## ordered Hf0.5Zr0.5O2 (#7), pair made of a substitutional Ta impurity at the Hf site and an O-site vacancy, polar orthorhombic phase, Hf and Zr in alternate (001) planes, charge 0, spin 1/2, on the O site with 2 Hf and 2 Zr at a mean 2.19 Å, about C1 symmetry, nucleus: O with 1 Hf at 2.14 Å, 2 Zr at 2.15 to 2.21 Å and 1 Ta at 2.18 Å, 2.18 Å from the atom with the most spin
HSE06 results
principal component of A(¹⁷O) with the smallest absolute value: 3.58 MHz
principal component of A(¹⁷O) with the second-largest magnitude: -4.36 MHz
largest-magnitude principal value of the ¹⁷O hyperfine tensor: 4.90 MHz
core spin-polarisation contribution to A_iso(¹⁷O): 1.09 MHz

## corundum (alumina), pair made of a substitutional Ga impurity at the Al site and a substitutional Si impurity at the Al site, charge 0, spin 1/2, about C3 symmetry, nucleus: O with 1 Si at 1.81 Å and 2 Al at 1.83 to 1.88 Å, 2.36 Å from the atom with the most spin, mean of 3 alike
HSE06 results
remark: this charge is never the stable one
principal component of A(¹⁷O) with the smallest absolute value: -40.6 MHz
principal component of A(¹⁷O) with the second-largest magnitude: -40.7 MHz
largest-magnitude principal value of the ¹⁷O hyperfine tensor: -55.8 MHz
core spin-polarisation contribution to A_iso(¹⁷O): 3.24 MHz

## baddeleyite-type hafnium oxide, pair made of a substitutional Lu impurity at the Hf site and a Li interstitial defect, charge +1, spin 1/2, about C1 symmetry, nucleus: O with 3 Hf at 2.04 to 2.17 Å, 2.72 Å from the atom with the most spin
HSE06 results
principal component of A(¹⁷O) with the smallest absolute value: 0.17 MHz
principal component of A(¹⁷O) with the second-largest magnitude: 0.58 MHz
largest-magnitude principal value of the ¹⁷O hyperfine tensor: -35.4 MHz
core spin-polarisation contribution to A_iso(¹⁷O): 10.1 MHz

## m-zirconia, substitutional Pt impurity at the Zr site, charge +2, spin 1, about C1 symmetry, nucleus: O with 3 Zr at 2.05 to 2.20 Å, 2.76 Å from the atom with the most spin
HSE06 results
remark: a lower, rearranged state exists
principal component of A(¹⁷O) with the smallest absolute value: 0.02 MHz
principal component of A(¹⁷O) with the second-largest magnitude: -0.18 MHz
largest-magnitude principal value of the ¹⁷O hyperfine tensor: -12.1 MHz
core spin-polarisation contribution to A_iso(¹⁷O): 3.31 MHz